crystal  system  theory  remark  result
oxygen vacancy near the a-SiO2/a-InGaZnO4 interface  d = 4.2 Å from interface 1 into a-InGaZnO4, first shell 1 Ga / 2 In  HSE06  one site in one model; one charge is only metastable; the glass itself may hold the carrier; a nearby site is lower; a lower state of another sort isn't counted; a lower structure may be missing; this method missed its lab check  transition level above valence band of amorphous InGaZnO4 (+2/+1) 2.79 eV; transition level below conduction band of amorphous InGaZnO4 (+2/+1) -0.16 eV; transition level above valence band of amorphous SiO2 (+2/+1) 3.15 eV; transition level below conduction band of amorphous SiO2 (+2/+1) 4.32 eV
oxygen vacancy near the a-Al2O3/a-InGaZnO4 interface  distance from interface 2 into the amorphous InGaZnO4: 6.6 Å  HSE06  one site in one model; a metastable level; the glass itself may hold the carrier; includes a wider rearrangement of the stack; this method missed its lab check  transition level above valence band of amorphous InGaZnO4 (+1/0) 2.25 eV